Simulation summary

crystal & space group & case & experimental value & method & remark & result \\
\hline
Ba2Ga6SiGe & Amm2 & - & - & AM05 & - & density of states within about 0.4 eV of the Fermi level 0.272 states/eV per atom \\
Y3Ag3Si2Ge & P-62m, No. 189 & - & - & DFT (PBEsol) & - & density of states within about 0.4 eV of the Fermi level 0.208 states/eV per atom \\
ScZr3Rh12 & P4/mmm & neutral Rh vacancy (site 1 of 5), 32-atom cell & - & r2SCAN meta-GGA & - & density of states within about 0.4 eV of the Fermi level 0.857 states/eV per atom \\
LaPdZnGe2 & I-4m2 & neutral Zn-on-Pd antisite, 25-atom cell & - & optPBE-vdW & doubtful: the average over energy may be far from the value at the Fermi level itself, and can even change the other way & density of states within about 0.4 eV of the Fermi level 0.280 states/eV per atom \\
Ti6W3CoNi2 & Cmmm & - & - & DFT (PBEsol) & - & density of states within about 0.4 eV of the Fermi level 0.902 states/eV per atom; shear modulus (Hill average) 63.70 GPa; Young's modulus (Hill average) 171.8 GPa; highest zone-centre vibration of the computed cell 311.1 cm⁻¹; energy of mixing from Ti2WCo and Ti2WNi in the P4/mmm structure 0.169 meV/atom; Poisson's ratio (Hill average) 0.348 \\
ordered Zr0.8Ti0.2C & C2/m, No. 12 & hafnium-for-zirconium substitution (site 1 of 2), on 1 of 12 sublattice sites & - & HSE06 hybrid DFT & - & density of states within about 0.4 eV of the Fermi level 0.110 states/eV per atom \\
Pd2Ni12Ge7 & P-6, No. 174 & neutral vacant germanium site (site 3 of 3), 42 atoms per supercell & - & HSE06 hybrid DFT & - & density of states within about 0.4 eV of the Fermi level 0.323 states/eV per atom \\
TaWS2Se2 & P3m1, No. 156 & neutral vacant tantalum site, 24 atoms per supercell & - & vdW-DF-C09 & - & density of states within about 0.4 eV of the Fermi level 0.263 states/eV per atom \\
BaAuGe & P213, No. 198 & cadmium-for-gold substitution, on 1 of 8 sublattice sites & - & BLYP & - & density of states within about 0.4 eV of the Fermi level 0.466 states/eV per atom \\
NpCu2Ge2 & I4/mmm & - & ordered moment = 1.2 μB (ThCr2Si2 type, for Np) & GAM & - & density of states within about 0.4 eV of the Fermi level 1.198 states/eV per atom; spin polarisation near the Fermi level 77.70 %; largest spin moment on one atom 3.889 μB \\
Sr2Ni3(1 1 0) surface & Cmce, No. 64 & 4.5 Å slab & - & DFT (PBEsol) & - & density of states within about 0.4 eV of the Fermi level 1.568 states/eV per atom \\
Zr5Si3 & Fmmm, No. 69 & germanium-for-silicon substitution (9-fold site), on 1 of 12 sublattice sites & - & HSEsol & - & density of states within about 0.4 eV of the Fermi level 0.677 states/eV per atom \\